DFT results

amorphous In-Ga oxide (In:Ga = 3:1), O atom (bonded to 3 Ga; 3.58 Å from the defect) at interstitial H (charge -1; as a hydroxyl; nearest metals In at 2.7 Å, In at 2.7 Å, In at 2.7 Å, Ga at 2.8 Å and In at 3.2 Å) / LAK on r²SCAN geometries (remark: such values missed their lab check; a learned potential made the glass; metals trap two of the electrons, and in HSE06 such forms are almost never as stable as charge +1; includes a lasting rearrangement of the glass) / ¹⁷O quadrupole coupling C_Q (eQV_zz/h) 6.48 MHz
amorphous InGaZnO4 of low density (5.53 g/cm³), O atom (bonded to 1 In, 1 Ga and 1 Zn at 1.85 to 2.06 Å), defect-free, quenched sample 4 / r²SCAN with semicore states (remark: such values missed their lab check; a learned potential made the glass) / ¹⁷O quadrupole coupling C_Q (eQV_zz/h) 4.86 MHz
amorphous indium gallium zinc oxide with an atomic ratio of In:Ga:Zn = 1:1:4, O atom (bonded to 1 In, 1 Ga and 1 Zn; 3.44 Å from the defect) at an O vacancy holding one H (charge +1; as H on metal; the missing O was bonded to 1 Ga and 3 Zn; nearest metals Ga at 1.7 Å, Zn at 1.9 Å, Zn at 2.5 Å, Zn at 2.6 Å and Zn at 3.2 Å) / r²SCAN (remark: such values missed their lab check; a learned potential made the glass; includes a lasting rearrangement of the glass; the sign means little, as η is near 1) / ¹⁷O quadrupole coupling C_Q (eQV_zz/h) 4.49 MHz / electric field gradient asymmetry parameter 0.95
amorphous In-Ga-Zn oxide (In:Ga:Zn = 1:1:2), O atom (bonded to 1 In, 1 Ga and 2 Zn; 3.58 Å from the defect) at interstitial H (charge -1; as H on metal; nearest metals Ga at 1.7 Å, In at 1.9 Å, Zn at 2.7 Å, In at 3.1 Å and Zn at 3.2 Å) / HSE06 on r²SCAN geometries (remark: such values missed their lab check; a learned potential made the glass; usually not the lowest form at this charge) / ¹⁷O quadrupole coupling C_Q (eQV_zz/h) 2.73 MHz
amorphous In-Ga-Zn oxide (In:Ga:Zn = 1:3:2), O atom (bonded to 3 Ga; 2.98 Å from the defect) at an O vacancy holding one H (charge +1; as H on metal; the missing O was bonded to 2 Ga and 1 Zn; nearest metals Ga at 1.9 Å, Zn at 1.9 Å, Ga at 2.4 Å, Ga at 3.7 Å and Zn at 3.9 Å) / HSE06 on r²SCAN geometries (remark: such values missed their lab check; a learned potential made the glass) / ¹⁷O quadrupole coupling C_Q (eQV_zz/h) 6.30 MHz
amorphous Ga-Zn mixed oxide with a molar Ga-to-Zn ratio of 1:5, O atom (bonded to 1 Ga and 3 Zn; to 1 Ga and 2 Zn without the defect; 3.23 Å from the defect) at interstitial H (charge -1; as H on metal; nearest metals Zn at 1.6 Å, Zn at 2.7 Å, Zn at 2.8 Å, Zn at 3.0 Å and Zn at 3.2 Å) / r²SCAN (remark: such values missed their lab check; a learned potential made the glass; usually not the lowest form at this charge; includes a lasting rearrangement of the glass; the sign means little, as η is near 1) / ¹⁷O quadrupole coupling C_Q (eQV_zz/h) -3.91 MHz / electric field gradient asymmetry parameter 0.95
amorphous indium gallium zinc oxide with an atomic ratio of In:Ga:Zn = 3:1:1, O atom (of a hydroxyl; neighbours Zn at 1.95 Å (which has 4 O), Zn at 2.03 Å (4 O), In at 2.18 Å (5 O); H at 0.969 Å; 0.97 Å from the defect) at interstitial H (charge -1; as a hydroxyl; nearest metals Zn at 2.3 Å, Zn at 2.5 Å, In at 2.5 Å, In at 2.8 Å and Ga at 3.0 Å) / HSE06 on r²SCAN geometries (remark: such values missed their lab check; a learned potential made the glass; metals trap two of the electrons, and in HSE06 such forms are almost never as stable as charge +1; includes a lasting rearrangement of the glass) / ¹⁷O quadrupole coupling C_Q (eQV_zz/h) -6.21 MHz / electric field gradient asymmetry parameter 0.19
amorphous In-Ga-Zn oxide (In:Ga:Zn = 2:2:1), O atom (bonded to 4 In; 3.94 Å from the defect) at interstitial H (charge -1; as a hydroxyl; nearest metals Ga at 2.6 Å, In at 2.6 Å, Ga at 2.6 Å, In at 2.7 Å and Ga at 3.1 Å) / LAK on r²SCAN geometries (remark: such values missed their lab check; a learned potential made the glass; it may ionize in a larger cell; metals trap two of the electrons, and in HSE06 such forms are almost never as stable as charge +1; the sign means little, as η is near 1) / ¹⁷O quadrupole coupling C_Q (eQV_zz/h) 1.96 MHz
amorphous indium gallium zinc oxide with an atomic ratio of In:Ga:Zn = 4:1:1, O atom (bonded to 3 In; 3.01 Å from the defect) at an O vacancy holding two H (charge +2; as one H on metal and a hydroxyl; the missing O was bonded to 4 In; nearest metals In at 2.1 Å, In at 2.2 Å, In at 2.3 Å, In at 2.7 Å and In at 3.6 Å) / HSE06 on r²SCAN geometries (remark: such values missed their lab check; a learned potential made the glass; includes a lasting rearrangement of the glass) / ¹⁷O quadrupole coupling C_Q (eQV_zz/h) 6.37 MHz
amorphous In2O3, O atom (bonded to 4 In; 3.01 Å from the defect) at an O vacancy holding one H (charge -1; as H on metal; the missing O was bonded to 3 In; nearest metals In at 2.1 Å, In at 2.4 Å, In at 2.5 Å, In at 3.2 Å and In at 3.6 Å) / r²SCAN (remark: such values missed their lab check; a learned potential made the glass; it may ionize in a larger cell; metals trap two of the electrons, and in HSE06 such forms are almost never as stable as charge +1; includes a lasting rearrangement of the glass) / ¹⁷O quadrupole coupling C_Q (eQV_zz/h) -3.10 MHz / electric field gradient asymmetry parameter 0.44
amorphous indium gallium zinc oxide with an atomic ratio of In:Ga:Zn = 5:1:6, O atom (bonded to 1 In and 2 Ga; 3.41 Å from the defect) at an O vacancy holding one H (charge -1; as H on metal; the missing O was bonded to 2 In and 2 Zn; nearest metals Zn at 2.0 Å, Zn at 2.1 Å, In at 2.1 Å, In at 2.3 Å and In at 3.7 Å) / r²SCAN (remark: such values missed their lab check; a learned potential made the glass; metals trap two of the electrons, and in HSE06 such forms are almost never as stable as charge +1; includes a lasting rearrangement of the glass) / ¹⁷O quadrupole coupling C_Q (eQV_zz/h) 5.82 MHz / electric field gradient asymmetry parameter 0.19
amorphous indium gallium zinc oxide with an atomic ratio of In:Ga:Zn = 2:3:1, O atom (bonded to 1 In, 2 Ga and 1 Zn; 2.72 Å from the defect) at an O vacancy holding one H (charge -1; as H on metal; the missing O was bonded to 1 In and 2 Ga; nearest metals Ga at 1.6 Å, Ga at 2.2 Å, In at 2.5 Å, Ga at 2.7 Å and Ga at 3.5 Å) / LAK on r²SCAN geometries (remark: such values missed their lab check; a learned potential made the glass; it may ionize in a larger cell; metals trap two of the electrons, and in HSE06 such forms are almost never as stable as charge +1) / ¹⁷O quadrupole coupling C_Q (eQV_zz/h) 3.68 MHz
amorphous Ga2O3, O atom (bonded to 3 Ga; 2.70 Å from the defect) at interstitial H (charge -1; as a hydroxyl; nearest metals Ga at 2.4 Å, Ga at 2.7 Å, Ga at 2.8 Å, Ga at 2.9 Å and Ga at 3.1 Å) / LAK on r²SCAN geometries (remark: such values missed their lab check; a learned potential made the glass; metals trap two of the electrons, and in HSE06 such forms are almost never as stable as charge +1) / ¹⁷O quadrupole coupling C_Q (eQV_zz/h) 5.52 MHz
amorphous indium gallium zinc oxide with an atomic ratio of In:Ga:Zn = 1:4:1, O atom (bonded to 2 Ga and 1 Zn; 2.93 Å from the defect) at interstitial H (charge -1; as H on metal; nearest metals Ga at 1.6 Å, Ga at 2.5 Å, In at 2.7 Å, Ga at 2.9 Å and Ga at 3.4 Å) / HSE06 on r²SCAN geometries (remark: such values missed their lab check; a learned potential made the glass; usually not the lowest form at this charge) / ¹⁷O quadrupole coupling C_Q (eQV_zz/h) 5.46 MHz
amorphous In-Ga-Zn oxide (In:Ga:Zn = 5:1:3), O atom (bonded to 2 In, 1 Ga and 1 Zn; 3.87 Å from the defect) at interstitial H (charge +1; as a hydroxyl; nearest metals Zn at 2.3 Å, In at 2.6 Å, In at 2.7 Å, In at 2.7 Å and Zn at 3.0 Å) / r²SCAN (remark: such values missed their lab check; a learned potential made the glass) / ¹⁷O quadrupole coupling C_Q (eQV_zz/h) 1.14 MHz / electric field gradient asymmetry parameter 0.21
amorphous Ga-Zn mixed oxide with a molar Ga-to-Zn ratio of 1:2, O atom (bonded to 2 Ga and 2 Zn; 3.39 Å from the defect) (the higher in coupling of 2 such) at an O vacancy holding one H (charge -1; as H on metal; the missing O was bonded to 2 Ga and 1 Zn; nearest metals Ga at 1.6 Å, Ga at 1.7 Å, Zn at 2.1 Å, Zn at 2.6 Å and Zn at 3.5 Å) / LAK on r²SCAN geometries (remark: such values missed their lab check; a learned potential made the glass; metals trap two of the electrons, and in HSE06 such forms are almost never as stable as charge +1) / ¹⁷O quadrupole coupling C_Q (eQV_zz/h) 2.81 MHz
amorphous indium gallium zinc oxide with an atomic ratio of In:Ga:Zn = 3:1:2, O atom (bonded to 1 In, 1 Ga and 1 Zn; 3.56 Å from the defect) at interstitial H (charge +1; as a hydroxyl; nearest metals Zn at 2.3 Å, Ga at 2.4 Å, Zn at 2.7 Å, In at 2.8 Å and Ga at 2.9 Å) / HSE06 on r²SCAN geometries (remark: such values missed their lab check; a learned potential made the glass) / ¹⁷O quadrupole coupling C_Q (eQV_zz/h) -4.63 MHz
amorphous In-Ga-Zn oxide (In:Ga:Zn = 4:2:3), O atom (bonded to 2 In and 2 Ga; 2.74 Å from the defect) at an O vacancy (charge +2; the missing O was bonded to 1 In, 2 Ga and 1 Zn; nearest metals In at 2.2 Å, Ga at 2.2 Å, Ga at 2.4 Å, Zn at 3.1 Å and Ga at 3.2 Å) / r²SCAN (remark: such values missed their lab check; a learned potential made the glass; the structure isn't a minimum in HSE06) / ¹⁷O quadrupole coupling C_Q (eQV_zz/h) -2.07 MHz / electric field gradient asymmetry parameter 0.82
amorphous indium gallium zinc oxide with an atomic ratio of In:Ga:Zn = 1:2:1, O atom (bonded to 1 In and 2 Ga; 3.37 Å from the defect) at interstitial H (charge -1; as a hydroxyl; nearest metals In at 2.5 Å, In at 2.6 Å, In at 2.6 Å, Ga at 2.9 Å and In at 3.0 Å) / LAK on r²SCAN geometries (remark: such values missed their lab check; a learned potential made the glass; it may ionize in a larger cell; metals trap two of the electrons, and in HSE06 such forms are almost never as stable as charge +1; includes a lasting rearrangement of the glass) / ¹⁷O quadrupole coupling C_Q (eQV_zz/h) -4.07 MHz
amorphous In-Ga mixed oxide with a molar In-to-Ga ratio of 1:2, O atom (bonded to 2 In and 2 Ga; 3.05 Å from the defect) at interstitial H (charge +1; as a hydroxyl; nearest metals Ga at 2.5 Å, Ga at 2.5 Å, Ga at 2.7 Å, Ga at 3.3 Å and Ga at 3.5 Å) / r²SCAN (remark: such values missed their lab check; a learned potential made the glass) / ¹⁷O quadrupole coupling C_Q (eQV_zz/h) -2.88 MHz / electric field gradient asymmetry parameter 0.78
amorphous indium gallium zinc oxide with an atomic ratio of In:Ga:Zn = 2:1:1, O atom (bonded to 3 In and 1 Zn at 1.93 to 2.49 Å), non-defective cell, melt-quench realization 2 / LAK on r²SCAN geometries (remark: such values missed their lab check; a learned potential made the glass) / ¹⁷O quadrupole coupling C_Q (eQV_zz/h) 1.70 MHz
amorphous Ga-Zn oxide (Ga:Zn = 2:1), O atom (bonded to 2 Ga and 1 Zn; 3.03 Å from the defect) at interstitial H (charge -1; as H on metal; nearest metals Zn at 1.7 Å, Zn at 1.8 Å, Zn at 1.9 Å, Ga at 3.1 Å and Ga at 3.5 Å) / LAK on r²SCAN geometries (remark: such values missed their lab check; a learned potential made the glass; usually not the lowest form at this charge; includes a lasting rearrangement of the glass) / ¹⁷O quadrupole coupling C_Q (eQV_zz/h) 5.67 MHz
amorphous indium gallium zinc oxide with an atomic ratio of In:Ga:Zn = 10:1:1, O atom (bonded to 3 In and 1 Zn at 1.96 to 2.18 Å), non-defective cell, melt-quench realization 1 / HSE06 on r²SCAN geometries (remark: such values missed their lab check; a learned potential made the glass) / ¹⁷O quadrupole coupling C_Q (eQV_zz/h) 1.30 MHz
amorphous In-Zn oxide (In:Zn = 1:5), O atom (bonded to 1 In and 3 Zn at 1.96 to 2.09 Å), defect-free, quenched sample 1 / r²SCAN with semicore states (remark: such values missed their lab check; a learned potential made the glass) / ¹⁷O quadrupole coupling C_Q (eQV_zz/h) -1.94 MHz
amorphous In-Ga mixed oxide with a molar In-to-Ga ratio of 2:1, O atom (bonded to 2 In and 1 Ga; 2.86 Å from the defect) at interstitial H (charge -1; as H on metal; nearest metals Ga at 1.8 Å, In at 1.8 Å, In at 2.9 Å, Ga at 3.0 Å and Ga at 3.3 Å) / r²SCAN (remark: such values missed their lab check; a learned potential made the glass; usually not the lowest form at this charge) / ¹⁷O quadrupole coupling C_Q (eQV_zz/h) 4.69 MHz / electric field gradient asymmetry parameter 0.46